At the ωB97X-D3(BJ) level, gaseous SiH3(Me-amd)⁻ (doublet, anion of: (N,N'-dimethylacetamidinato)silane) (remark: the ion is at best metastable) shows a shortest Si–H bond length (central atom to ligand) of 1.520 Å, a longest center-to-ligand Si–H distance of 1.562 Å, a shortest Si–N bond length (central atom to ligand) of 1.803 Å, a longest center-to-ligand Si–N distance of 1.922 Å, a θ_min(H–Si–H) of 94 ° and a largest H–Si–H bond angle of 108 °. According to ωB97X-D3(BJ), gaseous SiH3(iPr-amd)⁻ (doublet, anion of: (N,N'-diisopropylacetamidinato)silane) (remark: the ion is at best metastable) has a shortest Si–H bond length (central atom to ligand) of 1.521 Å, a longest center-to-ligand Si–H distance of 1.559 Å, a shortest Si–N bond length (central atom to ligand) of 1.809 Å, a longest center-to-ligand Si–N distance of 1.932 Å, a θ_min(H–Si–H) of 94 ° and a largest H–Si–H bond angle of 109 °.